DFT results

Calculations on Li2MgZnP2 (I-42d) with DFT-r2SCAN yield a density ρ of 2.74 g/cm3, an energy relative to competing phases of 16 meV per atom and an E<sub>coh</sub> of 2.95 eV per atom.
Calculations on pseudowollastonite (CaSiO3) (C2/c) with DFT-r2SCAN yield a density ρ of 2.92 g/cm3, an energy relative to competing phases of 17 meV per atom and an E<sub>coh</sub> of 6.30 eV per atom. Experiment gives CaSiO3 (pseudowollastonite (α)) a density of 2.905 g/cm³ (298 K).
With r2SCAN+U, we obtain for triclinic LaBi<sub>11</sub>W<sub>4</sub>Te<sub>4</sub>O<sub>42</sub> (P1) a density ρ of 8.71 g/cm3 and an energy relative to competing phases of 8 meV per atom.
Calculations on monoclinic Cd(NH<sub>3</sub>)<sub>2</sub>F<sub>2</sub> (C2/m) with r2SCAN+D4 yield a density ρ of 3.21 g/cm3 and an energy relative to competing phases of -36 meV per atom.
Calculations on cubic KBaSb (F-43m) with r2SCAN+rVV10 yield a density ρ of 3.60 g/cm3, an energy relative to competing phases of 66 meV per atom and an E<sub>coh</sub> of 2.94 eV per atom.
Calculations on chalcopyrite silver thiogallate with r2SCAN+rVV10 yield a density ρ of 4.73 g/cm3, an energy relative to competing phases of -61 meV per atom and an E<sub>coh</sub> of 3.71 eV per atom. As measured, it has a density of 4.72 g/cm³ (chalcopyrite, X-ray).
With DFT-r2SCAN, we obtain for FeHfN2 (P3m1) a density ρ of 9.17 g/cm3, an energy relative to competing phases of 85 meV per atom, an E<sub>coh</sub> of 6.21 eV per atom and a DOS at the Fermi level of 0.12 per eV per atom.
Calculations on triclinic Mo<sub>7</sub>Si<sub>16</sub>AsO<sub>48</sub> (P1) with DFT-HSE06 yield a density ρ of 3.76 g/cm3 and an energy relative to competing phases of 112 meV per atom.
Calculations on orthorhombic PbF<sub>3</sub> (Cmme) with r2SCAN+rVV10 yield a density ρ of 7.70 g/cm3, an energy relative to competing phases of 9 meV per atom and an E<sub>coh</sub> of 3.79 eV per atom.
With DFT-r2SCAN, we obtain for orthorhombic Na<sub>3</sub>CuTe<sub>2</sub> (Ibam) a density ρ of 3.86 g/cm3, an energy relative to competing phases of 121 meV per atom and an E<sub>coh</sub> of 2.70 eV per atom.
Calculations on monoclinic ScAl(BO<sub>3</sub>)<sub>2</sub> (P2/c) with DFT-r2SCAN yield a density ρ of 3.51 g/cm3, an energy relative to competing phases of 34 meV per atom and an E<sub>coh</sub> of 6.79 eV per atom.
Calculations on tetragonal B<sub>2</sub>AsP (P-4m2) with r2SCAN+rVV10 yield a density ρ of 4.21 g/cm3, an energy relative to competing phases of 21 meV per atom and an E<sub>coh</sub> of 5.09 eV per atom.
With r2SCAN+rVV10, we obtain for monoclinic CaY<sub>2</sub>HfTe<sub>6</sub> (C2/m) a density ρ of 5.79 g/cm3, an energy relative to competing phases of 43 meV per atom and an E<sub>coh</sub> of 4.74 eV per atom.
Calculations on rhombohedral CuBe<sub>3</sub> (R3m) with DFT-r2SCAN yield a density ρ of 4.34 g/cm3, an energy relative to competing phases of -6 meV per atom, an E<sub>coh</sub> of 3.94 eV per atom and a DOS at the Fermi level of 0.11 per eV per atom.
Calculations on tetragonal Mn<sub>2</sub>FeAu<sub>2</sub> (I4/mmm) with DFT-r2SCAN yield a density ρ of 11.86 g/cm3, an energy relative to competing phases of 191 meV per atom, an E<sub>coh</sub> of 3.68 eV per atom and a DOS at the Fermi level of 0.52 per eV per atom.
With DFT-r2SCAN, we obtain for tetragonal aluminum tantalate (P4<sub>2</sub>/n) a density ρ of 5.88 g/cm3, an energy relative to competing phases of 160 meV per atom and an E<sub>coh</sub> of 6.87 eV per atom. Experimentally, AlTaO4 (alumotantite, Pbcn) has a density of 7.47 g/cm³.
With DFT-r2SCAN, we obtain for orthorhombic BaPdSe<sub>2</sub> (Cmcm) a density ρ of 5.80 g/cm3, an energy relative to competing phases of 24 meV per atom and an E<sub>coh</sub> of 4.16 eV per atom.
Calculations on triclinic LiAg<sub>3</sub>Mg<sub>4</sub>Zn<sub>4</sub>Al<sub>4</sub>O<sub>16</sub> (P1) with DFT-r2SCAN yield a density ρ of 4.57 g/cm3, an energy relative to competing phases of 81 meV per atom and an E<sub>coh</sub> of 4.84 eV per atom.
Calculations on rhombohedral KSr<sub>7</sub>Bi<sub>3</sub>Te<sub>3</sub> (R3) with r2SCAN+rVV10 yield a density ρ of 5.43 g/cm3, an energy relative to competing phases of 26 meV per atom and an E<sub>coh</sub> of 3.57 eV per atom.
Calculations on Cs3Ga9Al4As10 (Pm-3) with r2SCAN+rVV10 yield a density ρ of 4.94 g/cm3, an energy relative to competing phases of 73 meV per atom and an E<sub>coh</sub> of 3.32 eV per atom.
With DFT-r2SCAN, we obtain for tetragonal MgPd<sub>7</sub>Si<sub>2</sub> (I4/mmm) a density ρ of 8.99 g/cm3, an energy relative to competing phases of 14 meV per atom, an E<sub>coh</sub> of 4.61 eV per atom and a DOS at the Fermi level of 0.24 per eV per atom.
Calculations on hexagonal BiSbSe<sub>2</sub>S (P-6m2) with r2SCAN+D4 yield a density ρ of 5.85 g/cm3 and an energy relative to competing phases of 37 meV per atom.
With DFT-r2SCAN, we obtain for cubic ScCuSn (F-43m) a density ρ of 6.34 g/cm3, an energy relative to competing phases of -134 meV per atom, an E<sub>coh</sub> of 4.32 eV per atom and a DOS at the Fermi level of 0.15 per eV per atom.
Calculations on tetragonal lanthanum oxybromide (I4/mmm) with DFT-r2SCAN yield a density ρ of 4.69 g/cm3, an energy relative to competing phases of 23 meV per atom and an E<sub>coh</sub> of 5.97 eV per atom. Experimentally, LaOBr (PbFCl type, P4/nmm) has a density of 6.11 g/cm³ (X-ray density from lattice constants, X-ray diffraction).